First-principles data

## In4Se3S (space group Pmm2)
r2SCAN+D3(BJ) results
length of lattice vector a: 3.985 Å
b: 16.77 Å
c-axis length: 6.900 Å

## Nb3SnS6 (space group P6322), neutral native Nb interstitial (Nb_i), 40-atom supercell, referenced to the pure elements
DFT (PBEsol) results
defect formation enthalpy ΔH_f: 0.7 eV

## Al3P2As (space group Pm), neutral P-on-Al antisite (site 3 of 6), 48-atom cell, from the pure elements
MACE-MPA-0 (machine-learned potential) results
defect formation enthalpy ΔH_f: 2.7 eV

## Mn5NiS8 (space group I-4m2), Fe substituting for Mn (4-fold site), 1 in 10
HISS results
total magnetization of the cell: 19 Bohr magnetons
largest atomic spin magnetic moment: 4.058 Bohr magnetons

## Fe2CoPtB2 (110) surface (space group Fmm2), thickness t = 7.4 Å
HISS results
remark: doubtful: the run may have ended in a false, metastable or unconverged electronic or spin state
magnetic moment: 1.2 Bohr magnetons per atom

## Rb2PtH6 (space group Fm-3m), Rb-site Sr (Sr_Rb), 1 out of 16
DFT (PBEsol) results
ΔE_sub: 0.1 eV

## AgIn4 (space group I4/mmm), (110) surface, 4.6 Å film
SCAN+rVV10 results
remark: doubtful: it includes the strain energy of another functional's geometry
surface energy σ: 0.6 J m⁻²

## Mn2PtNi9 (space group Cmmm)
hybrid DFT (HSE06) results
density of states within about 0.4 eV of the Fermi energy: 0.266 states/eV per atom
spin polarisation of the electronic states near the Fermi level: -24.91 %
largest atomic spin magnetic moment: 3.966 Bohr magnetons